Simulation summary

r²SCAN gives LuNbS4 (C2/c) (remark: doubtful) a static permittivity of 37.0.
PBEsol gives TlPO4 (I-4) a density of 4.809 g/cm³, a mean distance to the nearest neighbour of 1.651 Å, a lattice constant a of 5.393 Å, a lattice constant c of 7.108 Å and a mean distance from the Tl site to its 4 nearest neighbours of 2.137 Å.
r²SCAN gives Hg3ZnSe3Te (Pm) a volume of 29.2 Å³/atom.
HSE06 gives Ag3Si (Pmm2) a volume of 17.0 Å³/atom.
HSE06 predicts that Ga3NAs2 (I-4m2) has a theoretical smallest direct gap of 0.248 eV.
HSE06 gives Na4Be4AsP3 (Imm2) an energy of formation of -0.53 eV/atom.
MGGAC predicts that CrRh4 (I4/m) (uniaxial strain ∥ [100]: -0.5%) has a net moment of 0.35 μB/atom.
PBEsol predicts that TaNb7Mo4 (I4/mmm) has an energy of formation of -0.09 eV/atom.
PET-OMat-S (machine-learned potential) gives CuGaSeTe (Cc) (remark: without LO-TO splitting) a top optical phonon of 217 cm-1.
PET-OMAD-S (machine-learned potential) predicts that SrMgAg5 (I-4m2) has an elastic constant C44 of 22.69 GPa, a Poisson's ratio (Hill average) of 0.319, a longitudinal speed of sound in a polycrystal of 3.655 km/s, a transverse speed of sound in a polycrystal of 1.885 km/s and an elastic Debye temperature of 232.1 K.
rVV10 gives HfSnPtSeS5 (P1) a mean electron mass of 0.62 m_e.
r²SCAN predicts that HfRu2As2 (I4/mmm) has a density of states within about 0.2 eV of the Fermi level of 0.376 states/eV per atom.
HSE06 predicts that WRu2Ir (Cmcm) has a density of states within about 0.2 eV of the Fermi level of 0.331 states/eV per atom.
rVV10 predicts that Cu2S (C2/m) (remark: doubtful) has a lattice constant a of 7.218 Å, a lattice constant b of 3.879 Å, a lattice constant c of 6.633 Å and a mean distance from Cu to its 6 nearest neighbours of 2.496 Å.
r2SCAN+D3(BJ) gives HfMoS3Te (P3m1) (at a pressure of 4 GPa) a density of states within about 0.2 eV of the Fermi level of 0.593 states/eV per atom.
PET-OMat-S (machine-learned potential) predicts that MnOsAl (P4/nmm) (+2% uniaxial strain along [100]) has a lowest optical phonon at the zone centre (negative if imaginary) of 114.1 cm⁻¹.